First-principles data

MnMoTa2 (space group P4/mmm)
functional: HSEsol
calculated bandgap: 0.0 eV

AsMnNb (space group P-62m), (10-10) facet, t_film = 11.1 Å
functional: DFT-HSE06
remark: not the ground state
calculated bandgap: 0.0 eV

SSe7Sn3V (space group Pm), two-dimensional crystal, 2L
functional: HSE06+D3(BJ)
calculated bandgap: 0.5 eV

Al5Se8 (space group F-43m), (001) facet, t_film = 5.2 Å
functional: PBEsol+D3
calculated bandgap: 0.0 eV